Simulation summary

Cr6ZnSi in P4/mmm was studied in r²SCAN (remark: doubtful), where its formation enthalpy equals 0.0 eV per atom. Within LDA, ordered ScSi0.5Ge0.5S3 in No. 146 is found to have a cell volume per atom of 20 A^3/atom. BaCu in Cmcm was studied in r²SCAN+SOC (remark: doubtful: it relaxed to a cell whose proportions differ from the given one's by over 8%), where its N(E) within ~0.2 eV of EF equals 0.694 states/eV per atom and its average Fermi velocity equals 3.672 10⁵ m/s. Sn2OFBr in Cmme (+3.6% shear strain between [010] and [001]) was studied in r²SCAN+D3(BJ)-ATM, where its energy relative to the unstrained structure equals -0.475 meV/atom and its shearing stress equals 0.301 GPa.